Simulation summary

At the ωB97X-D3(BJ) level, gaseous YMeCl2⁺ (doublet, cation of: dichloro(methyl)yttrium) shows a distance between Y and C of 2.649 Å, an Y–Cl distance (center to ligand) of 2.358 Å, a C–Y–Cl angle of 100 degrees and a Cl–Y–Cl interatomic angle of 116 degrees.

At the ωB97X-D3(BJ) level, gaseous Y(vinyl)Cl2 (name: dichloro(vinyl)yttrium) shows an Y–C distance (center to ligand) of 2.269 Å, an Y–Cl distance (center to ligand) of 2.454 Å, a C–Y–Cl angle of 118 degrees and a Cl–Y–Cl interatomic angle of 124 degrees.